Simulation summary

crystal  symmetry  case  method  remark  ΔE_sub [eV]
gamma-gallium selenide  R3m, rhombohedral  Zr replacing Ga (Zr_{Ga}) (site 1 of 2), substituted fraction x = 1/14  LDA  doubtful: it includes the strain energy of another functional's geometry  0.97
Ca2Zn2In  P4/mbm, tetragonal  Al replacing In (Al_{In}), substituted fraction x = 1/6  PET-OMat-S (machine-learned potential)  -  0.58
ZrV2B2  I4/mmm, tetragonal  Nb replacing vanadium (Nb_{V}), substituted fraction x = 1/10  PET-MAD-S 1.6 (machine-learned potential)  -  0.60
Ba3RuFe2O9  P-3m1, trigonal  Co replacing Fe (Co_{Fe}), substituted fraction x = 1/4  HSE06  doubtful: it includes the strain energy of another functional's geometry  1.62
V3Al  P4/mmm, tetragonal  Ti replacing vanadium (Ti_{V}) (9-fold site), substituted fraction x = 1/24  MS-B86bl  doubtful: it includes the strain energy of another functional's geometry  -0.11
cubic titanium carbide  -  As replacing Ti (As_{Ti}), substituted fraction x = 1/16  r2SCAN+SOC  -  7.22
Ti2IrGe2  C2/m, monoclinic  Zn replacing Ge (Zn_{Ge}) (4-fold site), substituted fraction x = 1/12  optB88-vdW  doubtful: it includes the strain energy of another functional's geometry  0.06
MgAl2Se4  P-42m  S substituting for Se, 1 in 16  AM05  doubtful: it includes the strain energy of another functional's geometry  -0.26
Ti2AlN  P63/mmc, hexagonal  Bi replacing Ti (Bi_{Ti}), substituted fraction x = 1/16  LDA  doubtful: it includes the strain energy of another functional's geometry  5.45
germanium disulfide  I-42d, tetragonal  Re replacing Ge (Re_{Ge}), substituted fraction x = 1/10  AM05  doubtful: it includes the strain energy of another functional's geometry  1.71
AgCuAl3  P-3m1, trigonal  In replacing Ag (In_{Ag}), substituted fraction x = 1/8  BEEF-vdW  doubtful: it includes the strain energy of another functional's geometry  1.27
Sc2InGaN4  Pmmm, orthorhombic  As replacing N (As_{N}) (next to 2 Ga and 4 Sc), substituted fraction x = 1/16  PET-OMat-S (machine-learned potential)  -  4.00
FeSi-type ruthenium monosilicide  -  Cr replacing Ru (Cr_{Ru}), substituted fraction x = 1/16  r2SCAN+rVV10  -  0.84
alpha-La2W2O9  -  Sc replacing La (Sc_{La}) (site 1 of 2), substituted fraction x = 1/4  HSE06  -  2.03
Sc2PBi  P63/mmc  Sb substituting for Bi, 1 in 8  r2SCAN  -  -0.56
Mo3ReS6Te2  P1, triclinic  I replacing S (I_{S}) (site 6 of 6), substituted fraction x = 1/12  r2SCAN+D3(BJ)  -  1.53
In4Ga4SSe7  Cm, monoclinic  Cd replacing Ga (Cd_{Ga}) (site 1 of 4), substituted fraction x = 1/8  HSE06+D3(BJ)  -  1.11
Co3CuS8  R-3, rhombohedral  Se replacing S (Se_{S}) (next to 3 Co and 1 S), substituted fraction x = 1/16  PBEsol  -  0.22
CaCu2Sb2O4Se2  P-1, triclinic  As replacing Se (As_{Se}), substituted fraction x = 1/8  BEEF-vdW  doubtful: it includes the strain energy of another functional's geometry  0.91
luzonite Cu3AsS4  -  Na replacing As (Na_{As}), substituted fraction x = 1/4  HSE06  doubtful: it includes the strain energy of another functional's geometry  2.16
wurtzite magnesium selenide  P63mc, hexagonal  Bi replacing Se (Bi_{Se}), substituted fraction x = 1/36  PBEsol  -  3.79
ZrTi2H4  Fd-3m, cubic  Hf replacing Ti (Hf_{Ti}), substituted fraction x = 1/16  PBEsol  -  0.38
Zr6CuBi2  P31m, trigonal  As replacing Bi (As_{Bi}), substituted fraction x = 1/6  PET-MAD-S 1.6 (machine-learned potential)  -  -1.51
MgNiO2  Pmmm, orthorhombic  N replacing O (N_{O}) (next to 4 Mg and 2 Ni), substituted fraction x = 1/24  r2SCAN  -  5.11